With a mean-field microkinetic model on RPBE//rev-vdW-DF2 (worse than guessing on published processes), we obtain for thermal (plasma-free) ALD of Ir on Ir(111), IrH(PF3)4 + H2O chemistry (doses: 10 Pa for 2 s then 100 Pa for 10 s, with 5 s purges) (remark: this model missed its lab check; no growth of Ir; that may be false, as this functional puts deposition too far uphill) a net Ir deposition per ALD cycle at 100 °C of 0.00 atoms/nm², a net Ir deposition per ALD cycle at 200 °C of 0.00 atoms/nm², a net Ir deposition per ALD cycle at 300 °C of 0.00 atoms/nm² and a net Ir deposition per ALD cycle at 400 °C of 0.00 atoms/nm².

With a mean-field microkinetic model on rev-vdW-DF2 (worse than guessing on published processes), we obtain for thermal ALD of IrSi on Si-terminated IrSi(011) (axes b < a < c) from Ir(C2H4)2Cp, then Si2Cl6, then H2 (doses: 10 Pa for 2 s then 100 Pa for 10 s then 100 Pa for 10 s, with 5 s purges) (remark: this model missed its lab check; growth from the precursor alone may be false; the model has no sink for the precursor's carbon, so any that stays limits growth; no growth of IrSi; that may be false, as this functional puts deposition too far uphill) a net Ir deposition per ALD cycle at 100 °C of 0.00 atoms/nm² and a net Si deposition per ALD cycle at 100 °C of 0.00 atoms/nm².